V_O near the a-HfO2/a-InGaZn4O7 interface, 2.9 Å into the amorphous InGaZn4O7 from interface 2, total charge +2, reaction: H in the O vacancy + H on a nearby anion → the vacancy + H2 by HISS + transition-state theory with a kT/h prefactor (remark: one path at one site in one model; the reactants have a lower arrangement; not checked against measurements) -> decadic logarithm of the forward rate constant in 1/s, corrected for zero-point energy, at 125 °C 2.6, decadic logarithm of the forward rate constant in 1/s, corrected for zero-point energy, at 400 °C 7.0
intact H2 molecule in the interstitial space of amorphous In–Ga–Zn oxide (In/Ga/Zn = 1/2/1) by DFT-r2SCAN (remark: a learned potential made the glass; not checked against measurements) -> σ of the lowest single-step Ea over void-adjacent sites (H2 → M–H + O–H, q = 0) 0.21 eV, standard deviation σ over sites neighbouring voids of the smallest energy barrier for H2 to reach another site in one jump in the 0 charge state 0.44 eV